{"formula": "a-InGaZnO4 cooled at a rate of 3 × 10¹² K/s", "case": "O atom (neighbours Zn at 1.90 Å (which has 5 O), Zn at 2.00 Å (4 O), In at 2.13 Å (5 O); 2.42 Å from the defect) at an O vacancy holding one H (charge -1; as H on metal; the missing O was bonded to 2 Ga and 1 Zn; nearest metals Zn at 1.4 Å, Ga at 1.4 Å, Ga at 2.0 Å, Zn at 3.4 Å and Zn at 3.7 Å)", "xc": "HSE06 on r²SCAN geometries", "remark": "such values missed their lab check; a learned potential made the glass; it may ionize in a larger cell; metals trap two of the electrons, and in HSE06 such forms are almost never as stable as charge +1", "¹⁷O NMR quadrupolar coupling parameter C_Q [MHz]": -2.55, "electric-field-gradient (EFG) asymmetry η": 0.24}
{"formula": "amorphous oxide with a metal composition of In:Ga:Zn = 2:1:1", "case": "O atom (bonded to 3 In and 1 Zn; 3.00 Å from the defect) at interstitial H (charge +1; as a hydroxyl; nearest metals Ga at 2.5 Å, In at 2.6 Å, In at 2.6 Å, Zn at 2.8 Å and In at 2.9 Å)", "xc": "r2SCAN", "remark": "such values missed their lab check; a learned potential made the glass", "¹⁷O NMR quadrupolar coupling parameter C_Q [MHz]": -2.41, "electric-field-gradient (EFG) asymmetry η": 0.34}
{"formula": "amorphous oxide with a metal composition of In:Ga:Zn = 1:3:2", "case": "O atom (bonded to 1 In, 1 Ga and 1 Zn at 1.81 to 2.08 Å), melt-quench model no. 7, without defects", "xc": "r2SCAN", "remark": "such values missed their lab check; a learned potential made the glass", "¹⁷O NMR quadrupolar coupling parameter C_Q [MHz]": 4.29, "electric-field-gradient (EFG) asymmetry η": 0.66}
{"formula": "amorphous oxide with a metal composition of In:Ga:Zn = 3:1:1", "case": "O atom (bonded to 3 In; to 4 In without the defect; 2.06 Å from the defect) at interstitial H (charge +1; as a hydroxyl; nearest metals In at 2.5 Å, Zn at 2.6 Å, In at 2.8 Å, In at 2.8 Å and Zn at 2.8 Å)", "xc": "r2SCAN", "remark": "such values missed their lab check; a learned potential made the glass; includes a lasting rearrangement of the glass", "¹⁷O NMR quadrupolar coupling parameter C_Q [MHz]": 3.21, "electric-field-gradient (EFG) asymmetry η": 0.41}